Calculated properties

Q: What does transition-state theory on rev-vdW-DF2//r²SCAN+rVV10 (no better than guessing on published processes) give for the initial uptake of bis(ethylcyclopentadienyl)ruthenium after the inhibitor 3-hexyne (100 Pa; a layer with a one-molecule gap in each cell wherever it stays) on bare Mo(110) versus methylated amorphous SiO2 (a model of SiOCH), with 2.8 Si-CH3 and 1.4 OH per nm² (precursor at 10 Pa) (remark: this method missed its lab check on sticking probabilities; first steps on ideal surfaces, not a film's selectivity; one patch of a glass that a learned potential made; the limits are for a further step that takes 1 s or no time; the slab may have a lower form; this approach missed its lab check on selectivity; uptake on Mo(110) is rough; uptake on SiOCH may be too high)?
A: The lower estimate of log10 of the relative uptake rate, Mo(110) vs. SiOCH, at T = 150 °C is 15.0 and the upper bound on log10 of the uptake-rate ratio, Mo(110) to SiOCH, at 150 °C is 17.9.

Task: estimate the harmonic transition-state theory on r²SCAN+rVV10//rev-vdW-DF2 result for *CH$_{3}$C(CH$_{3}$)O → *CH$_{3}$C(CH$_{2}$)O + *H over Cu(111) (remark: the same calculation in rev-vdW-DF2 missed its lab check on barriers).
Answer: 200 °C forward rate constant, log10(k/s⁻¹) 4.6, 300 °C forward rate constant, log10(k/s⁻¹) 5.9, 400 °C forward rate constant, log10(k/s⁻¹) 6.9, log10 of the reverse rate coefficient in s⁻¹ per surface site at 300 °C, for unit coverages of the reacting species 6.1 and log₁₀ of the surface reaction probability per collision from the gas phase at 300 °C -5.1

Q: What does r²SCAN give for the carbon-lithium pair (C$_\text{Si}$–Li$_\text{i}$) in quartz (silicon(IV) oxide) (P3$_{2}$21) (charge 0, C1 symmetry, local vibrational mode: the 2nd highest of 3, mainly a stretch of O-C, in a phonon gap) (remark: its lab check passed, but had no case like this)?
A: The ¹²C→¹³C isotope shift of the harmonic frequency for the defect's C atom is -18.3 cm-1 and the harmonic isotopic shift on replacing ¹⁶O with ¹⁸O at a site 1.41 Å from the defect's C is -11.9 cm-1.

Q: What does r²SCAN give for interstitially dissolved H at the [001] symmetric tilt Σ5 (310) boundary in CsCl-type NiAl (solute coverage of one atom per 0.78 nm²) (remark: not checked against measurements)?
A: The most negative segregation energy from an interstitial site in bulk NiAl (negative if segregation is favoured) is -0.80 eV.